When ordered Mg0.5Cd0.5ZnZr (Imma, No. 74) is calculated with PBEsol, the mean atomic volume is 18.8 A^3/atom.
When L10 NiFe (P4/mmm) (+1.2% shear strain between [001] and [100]) is calculated with r2SCAN, the minimum optical phonon frequency ω_min at the Γ point (imaginary modes negative) is 212.2 cm-1.
When Ti2VSi3 (Amm2) (at 8 GPa) is calculated with HISS, the mean density of states in a window of roughly ±0.2 eV centred on EF is 0.261 states/eV per atom.
When BaSr2Zn3O6 (barium strontium zinc oxide) (C2, No. 5) (at 3 GPa) is calculated with PBEsol, the calculated bandgap energy is 2.36 eV.